NiSe₅Zr (P2₁/m) was studied in r²SCAN+rVV10, where its net spin moment equals 0.00 Bohr magnetons per atom.